The recoil ejection of MoF from the surface of F-modified Mo(100) (5.1 F nm⁻² added to the bare surface) (kick along the outward normal to the group MoF as a whole with ligands that it shared with its neighbours, which has 9 Mo-Mo and 1 F-Mo bonds to the surface and whose Mo lies 1.48 Å below the highest atom, 0.79 nm² cell at 0 K) was studied in r2SCAN molecular dynamics (remark: this method missed its lab check on differences between elements' cohesive energies; r2SCAN probably overstates the slab's magnetism; the threshold for a recoil of one of its atoms alone could be quite different), where its min. recoil energy required for ejection equals 7.14 eV and its ratio of the threshold recoil energy Tth to the fixed-atom removal energy E_rem equals 1.01.

Within r2SCAN molecular dynamics, the recoil ejection of F from the surface of reconstructed, initially unterminated m-HfO2(001) with 2 F substituting for each O (8.5 per nm²) (F atom 2.54 Å below the topmost atom, with 3 F-Hf bonds to the surface, recoil along the outward surface normal, 1.06 nm² cell, 0 K) (remark: not checked against measurements; it passes close to another atom) is found to have a min. recoil energy required for ejection of 16.8 eV and a ratio of the threshold recoil energy Tth to the fixed-atom removal energy E_rem of 2.24.

The recoil ejection of O from the surface of bare rutile SnO2(110) (kick 50° from the outward normal at a random open azimuth to the O atom, which has 2 O-Sn bonds to the surface and is outermost, 1.29 nm² cell at 0 K) was studied in r2SCAN molecular dynamics (remark: not checked against measurements; not converged with the k-mesh; a weaker kick sends it skimming sideways, and might free it in the end), where its min. recoil energy required for ejection equals 7.18 eV and its ratio of the threshold recoil energy Tth to the fixed-atom removal energy E_rem equals 1.30.

The recoil ejection of Cl from the surface of Si0.5Ge0.5(100)(2×1) with one H at each end of every dimer, after taking up 3.3 × 10¹⁴ HCl/cm² (T = 0 K, cell area A = 1.22 nm², outward recoil ⊥ surface, outermost Cl bound to 1 surface Si) was studied in r2SCAN molecular dynamics (remark: not checked against measurements), where its recoil ejection threshold for Cl leaving as Cl3Si equals 4.19 eV.